Task: estimate the r2SCAN+rVV10 with PBEsol's Born charges and ε∞ result for perovskite BaTiO3 with 2 Na for Ba and 2 Ta for Ti in 8 formula units (one quasi-random cell, stress-free, space group Cm, pseudocubic axes a ≤ b ≤ c, single domain at 0 K and fixed strain) (remark: this method missed its lab check; the cell is polar, so this may be a frozen ferroelectric's response; its force constants are noisier than usual).
Answer: mean static dielectric constant ε<sub>0</sub> 61.9, static dielectric constant ε<sub>0</sub> in the a direction 73.3, static relative permittivity along the b axis 73.3 and c-axis static dielectric constant 39.3